Relaxed structures from a DFT study of a Si dangling bond (backed by two Si and one O) near the interface of HfO2 on Si(001)

They can include metastable forms and reference structures, such as a clean host or a free molecule. Learned potentials proposed many of the starting structures, and made any amorphous part.

A reaction's end (FH5Hf39O91Si104), relaxed in HSE06:
240
Lattice="10.8885 0 0 0 10.8885 0 -0.3885 -0.5417 31.6355" pbc="T T T"
O 1.336 9.365 0.176
O 1.188 4.148 0.293
Si 7.638 8.395 0.393
Si 0.164 10.491 0.401
Si 5.364 10.716 0.439
Si 2.406 3.082 0.551
Si 5.831 4.98 0.734
Si 10.873 5.196 0.655
Si 2.392 8.233 0.705
Si 7.443 3.191 0.758
Si 1.234 1.325 1.681
Si 9.327 9.492 1.693
Si 6.534 1.345 1.851
Si 9.305 4.04 1.929
Si 3.974 4.116 1.931
Si 6.694 6.807 1.898
Si 3.928 9.514 1.889
Si 1.137 6.756 1.973
Si 8.016 -0.008 3.11
Si 10.727 2.614 3.143
Si 2.548 0.03 3.176
Si 5.282 8.135 3.23
Si 10.623 8.164 3.197
Si 5.214 2.668 3.281
Si 2.587 5.455 3.272
Si 8.05 5.485 3.292
Si 9.354 1.317 4.536
Si 1.191 4.027 4.523
Si 1.153 9.535 4.512
Si 6.667 9.527 4.522
Si 3.87 1.329 4.625
Si 6.625 4.076 4.562
Si 3.91 6.818 4.62
Si 9.379 6.819 4.65
Si 5.289 -0.03 5.906
Si 10.697 -0.026 5.914
Si 2.522 2.709 5.945
Si 8.001 2.703 5.892
Si 5.267 5.426 5.941
Si 10.757 5.412 5.913
Si 2.514 8.183 5.909
Si 7.985 8.182 5.937
Si 9.364 4.067 7.246
Si 1.158 1.345 7.275
Si 6.636 1.345 7.27
Si 3.898 4.067 7.3
Si 1.199 6.787 7.29
Si 6.63 6.807 7.275
Si 3.906 9.515 7.256
Si 9.348 9.518 7.304
Si 2.547 -0.008 8.599
Si 5.273 2.698 8.639
Si 10.701 2.718 8.622
Si 8.013 5.442 8.592
Si 5.25 8.149 8.62
Si 10.707 8.141 8.643
Si 7.983 -0.008 8.654
Si 2.551 5.434 8.665
Si 6.661 4.092 9.948
Si 3.881 1.336 9.986
Si 9.353 1.372 9.989
Si 1.166 4.061 10.005
Si 3.931 6.792 10.01
Si 9.348 6.771 10.003
Si 1.207 9.518 9.962
Si 6.592 9.509 9.991
Si -0.139 0.014 11.302
Si 8.013 2.765 11.327
Si 5.307 5.411 11.336
Si 7.937 8.113 11.326
Si 2.559 8.168 11.332
Si 5.221 -0.023 11.357
Si 2.524 2.691 11.355
Si 10.711 5.42 11.383
Si 9.339 9.527 12.548
Si 6.575 1.438 12.603
Si 3.927 4.047 12.663
Si 1.237 6.79 12.686
Si 1.176 1.344 12.759
Si 9.36 4.07 12.778
Si 6.622 6.746 12.76
Si 3.873 9.497 12.762
Si 7.981 0.063 13.799
Si 10.686 8.184 13.9
Si 2.662 5.439 14.036
Si 2.522 -0.016 14.149
Si 5.232 2.704 14.076
Si 5.214 8.088 14.1
Si -0.133 2.73 14.154
Si 7.985 5.401 14.164
Si 6.671 9.589 15.118
Si 9.214 1.342 15.311
Si 9.485 6.808 15.346
Si 1.097 9.441 15.391
Si 3.939 1.304 15.518
Si 1.346 4.125 15.451
Si 6.539 4.052 15.517
Si 3.916 6.734 15.6
F 9.411 4.021 16.426
Si 8.116 8.352 16.399
Si 10.303 -0.278 16.544
Si 0.378 5.918 16.642
Si 2.002 7.667 16.634
Si 5.518 -0.032 16.703
Si 7.591 2.35 16.738
Si 2.903 2.965 16.854
Si 5.123 5.201 17.067
O 6.587 1.11 17.233
H 9.802 4.388 17.242
O 9.164 9.493 17.191
O 7 7.654 17.31
O 4.029 4.004 17.541
O 4.988 9.893 17.945
O 10.582 0.405 18.021
H 2.217 8.119 18.024
O -0.17 5.281 18.071
O 2.316 2.31 18.235
O 8.049 3.01 18.171
O 5.715 5.756 18.492
H 7.982 2.353 18.886
Hf 5.977 7.966 19.003
Hf 9.224 10.215 19.303
Hf 1.002 1.38 19.443
O 7.709 8.971 19.409
O 1.683 10.291 19.539
O 3.914 7.881 19.569
Hf 3.69 9.99 19.7
O 10.572 2.803 19.814
O 8.085 0.916 19.887
O 8.591 6.107 19.852
O 4.34 1.049 19.96
Hf 10.102 4.803 19.968
O 5.982 2.972 20.131
Hf 3.951 3.155 20.231
O 10.106 8.731 20.295
O 2.492 4.556 20.484
Hf 6.848 4.914 20.45
O 5.484 9.71 20.636
O 6.528 7.085 20.704
O 10.489 0.352 20.775
Hf 6.249 0.855 20.826
O 8.547 3.772 20.791
O 4.826 5.046 21.042
O 2.094 1.968 21.055
Hf 3.35 6.608 21.126
Hf 8.373 7.826 21.153
Hf 9.24 1.973 21.451
O 0.343 5.261 21.522
Hf 0.862 9.57 21.473
O 1.522 7.631 21.563
O 2.947 10.054 21.628
O 7.618 9.913 21.883
O 7.333 1.888 22.239
O 4.019 2.894 22.255
Hf 1.678 3.805 22.288
O 4.439 7.648 22.325
O 9.144 6.356 22.419
O 6.893 4.942 22.504
O -0.194 2.817 22.584
O 5.229 0.462 22.666
Hf 3.185 0.85 22.741
O 10.2 8.738 22.846
Hf 5.694 9.103 22.769
O 3.04 5.445 22.926
Hf 0.164 6.762 22.987
Hf 5.011 4.544 23.223
O 7.42 7.962 23.216
O 1.106 -0.242 23.259
O 9.292 0.743 23.391
O 2.056 2.253 23.686
Hf 8.626 9.754 23.705
Hf 7.849 6.007 24.021
Hf 0.241 1.475 24.111
Hf 6.751 1.484 24.135
O 0.874 5.049 24.054
O 1.638 7.737 24.335
O 5.92 3.235 24.425
O 6.692 10.35 24.426
O 3.32 -0.264 24.498
O 5.752 5.988 24.524
O 9.946 6.649 24.836
O 4.986 8.584 24.764
Hf 2.617 6.01 24.947
O 3.663 4.269 25.085
O 8.557 4.418 25.227
Hf 1.674 9.577 25.268
O 5.138 1.316 25.631
O 0.275 2.864 25.557
O 8.88 9.616 25.696
O 0.76 0.403 25.806
O 7.998 1.519 25.763
Hf 10.531 4.806 25.771
O 7.671 7.059 25.829
Hf 4.784 10.259 25.917
Hf 5.697 7.248 26.108
Hf 4.409 3.017 26.378
O 1.423 5.679 26.546
O 3.673 6.839 26.484
Hf 9.434 7.775 26.563
O 0.363 8.716 26.728
O 3.061 9.491 26.796
Hf 7.83 3.286 26.877
O 5.968 4.177 26.909
O 6.239 9.183 27.056
Hf 8.039 -0.143 27.315
O 2.547 2.697 27.345
Hf 0.515 1.83 27.372
O 9.807 3.393 27.367
O 9.912 5.995 27.509
O 9.847 0.499 27.86
O 4.521 0.296 27.962
O 7.133 1.686 28.031
Hf 2.367 6.671 28.12
O 6.14 6.723 28.12
O 8.928 8.907 28.204
O 1.456 0.22 28.561
O 3.707 5.28 28.668
Hf -0.049 9.725 28.693
O 4.767 2.94 28.783
O 7.847 4.317 28.751
Hf 3.138 9.93 28.825
Hf 5.876 4.877 28.897
Hf 10.132 4.636 29.026
O 1.655 8.461 28.996
O 0.568 2.985 29.089
O 6.958 -0.459 29.187
Hf 2.544 3.619 29.16
O 1.238 5.368 29.181
O 4.379 8.424 29.24
Hf 6.361 8.474 29.184
Hf 5.666 1.153 29.282
O 7.486 7.373 30.504
O 10.228 10.245 30.517
O 4.443 -0.037 30.651
O 2.783 2.443 30.758
O 5.373 4.858 30.81
H 7.265 2.31 30.914
O 9.797 5.126 30.913
H 2.656 7.015 31.187
O 6.087 9.026 31.595
